DFT results

amorphous HfO2 film surface with an areal OH density of 6.7/nm², reaction Zr(NMe2)4 → ZrC8H24N4(H)* (in which the surface's O-H bond parts, with what it took from the surface in brackets; Zr(NMe2)4 = tetrakis(dimethylamido)zirconium), surface cell area 1.19 nm² | ωB97M-V//r2SCAN+rVV10 (remark: not checked against measurements; one patch of a glass that a learned potential made) | reaction energy (from the separated reactants to the adsorbed products) -3.20 eV
reaction of adsorbed H2O with adsorbed O to give 2 adsorbed OH on Pt(111) | RPBE//rev-vdW-DF2 (remark: not checked against measurements) | reaction energy (each species adsorbed separately) 0.71 eV